| Crystal | Symmetry | Case | Functional | Remark | Result |
|---|---|---|---|---|---|
| beta-SiC | - | (001)-plane biaxial strain: -1.2% | GFN1-xTB (tight binding) | - | energy relative to the unstrained cell 3.603 meV/atom; mean in-plane stress, positive in tension -4.313 GPa |
| LiC | Immm, #71 | (001)-plane biaxial strain: +1.6% | WC | - | energy relative to the unstrained cell 2.290 meV/atom; mean in-plane stress, positive in tension 1.937 GPa |
| NiAs-type AuSn | - | (11-20)-plane biaxial strain: +3% | PET-OMAD-S (machine-learned potential) | - | energy relative to the unstrained cell 12.02 meV/atom; mean in-plane stress, positive in tension 2.720 GPa |
| ordered Mg0.5Hg0.5S | P-4m2, #115 | (001)-plane biaxial strain: +2% | GGA-PBEsol | - | energy relative to the unstrained cell 2.595 meV/atom; mean in-plane stress, positive in tension 0.883 GPa |
| AlB2N2P | I-4m2, #119 | -1.2% axial strain in the [100] direction | PET-MAD-S 1.6 (machine-learned potential) | - | energy relative to the unstrained cell 1.601 meV/atom; uniaxial stress, positive in tension -4.660 GPa |
| α′-Ag3In | Pm-3m | -1% biaxial strain in the (001) plane | GGA-PBEsol | doubtful: the k-mesh, or the interpolation on it, may be too coarse | energy relative to the unstrained cell -0.855 meV/atom; mean in-plane stress, positive in tension 0.157 GPa |
| galena (PbS) | Fm-3m, #225 | (001)-plane biaxial strain: +1.5% | PET-OMAD-S (machine-learned potential) | - | energy relative to the unstrained cell 4.982 meV/atom; mean in-plane stress, positive in tension 1.996 GPa |
| NaInSe2 | R-3m, #166 | +3.6% biaxial strain in (0001), no Poisson relaxation | GGA-PBEsol | - | energy relative to the unstrained cell 19.05 meV/atom; mean in-plane stress, positive in tension 3.598 GPa |
| fluorite-type CoSi2 | Fm-3m, #225 | +1.5% uniaxial deformation along [001], cell otherwise fixed | PET-MAD-S 1.6 (machine-learned potential) | - | energy relative to the unstrained cell 1.719 meV/atom; uniaxial stress, positive in tension 2.972 GPa |
| rutile GeO2 | P42/mnm, #136 | (001)-plane biaxial strain: -1.2% | GGA-PBE | - | energy relative to the unstrained cell 2.646 meV/atom; mean in-plane stress, positive in tension -3.642 GPa |
| rocksalt NbC | Fm-3m, #225 | +3% biaxial strain in (001), no Poisson relaxation | MEAM (force field) | - | energy relative to the unstrained cell 46.88 meV/atom; mean in-plane stress, positive in tension 19.40 GPa |
| B2NP | Cm, #8 | +1.5% uniaxial deformation along [010], cell otherwise fixed | LDA | - | energy relative to the unstrained cell 3.473 meV/atom; uniaxial stress, positive in tension 7.839 GPa |
| InAlO3 | R3m, #160 | +2.4% biaxial strain in (0001), no Poisson relaxation | GGA-PBE | - | energy relative to the unstrained cell 14.90 meV/atom; mean in-plane stress, positive in tension 9.072 GPa |
| AlBN2 | P3m1, #156 | (10-10)-plane biaxial strain: +2.4% | AM05 | - | energy relative to the unstrained cell 16.43 meV/atom; mean in-plane stress, positive in tension 12.81 GPa |
| wurtzite ZnTe | - | -3.6% biaxial strain in (0001), no Poisson relaxation | PET-MAD-S 1.6 (machine-learned potential) | - | energy relative to the unstrained cell 28.96 meV/atom; mean in-plane stress, positive in tension -4.902 GPa |
| NaCl-type YAs | - | -4.5% biaxial strain in (001), no Poisson relaxation | PET-OMat-S (machine-learned potential) | - | energy relative to the unstrained cell 71.62 meV/atom; mean in-plane stress, positive in tension -11.66 GPa |
| AlBNAs | R3m, #160 | (0001)-plane biaxial strain: -1% | PET-OMat-S (machine-learned potential) | - | energy relative to the unstrained cell 2.914 meV/atom; mean in-plane stress, positive in tension -3.745 GPa |
| beta-Sn | - | +2.4% biaxial strain in (001), no Poisson relaxation | GGA-PBEsol | doubtful | energy relative to the unstrained cell 11.23 meV/atom |
| cubic BAs | F-43m, #216 | (001)-plane biaxial strain: +0.75% | PBE+D3 | - | energy relative to the unstrained cell 1.408 meV/atom; mean in-plane stress, positive in tension 2.214 GPa |
| TiMoN2 | Imm2, #44 | (001)-plane biaxial strain: -1.6% | r²SCAN+rVV10 | - | energy relative to the unstrained cell 14.01 meV/atom; mean in-plane stress, positive in tension -14.34 GPa |
| Al3AsSb2 | P3m1, #156 | +3% uniaxial deformation along [0001], cell otherwise fixed | GGA-PBEsol | - | energy relative to the unstrained cell 8.265 meV/atom; uniaxial stress, positive in tension 3.243 GPa |
| layered perovskite Sr2TiO4 | - | -1.5% uniaxial deformation along [001], cell otherwise fixed | rigid-ion Morse (force field) | - | energy relative to the unstrained cell 2.041 meV/atom; uniaxial stress, positive in tension -3.223 GPa |
| AlSb | - | +3% uniaxial deformation along [110], cell otherwise fixed | PBE+D3 | - | energy relative to the unstrained cell 7.720 meV/atom; uniaxial stress, positive in tension 2.744 GPa |
| SrGaSnH | P3m1, #156 | (0001)-plane biaxial strain: -0.8% | PBE+D3(BJ) | - | energy relative to the unstrained cell 0.976 meV/atom; mean in-plane stress, positive in tension -0.995 GPa |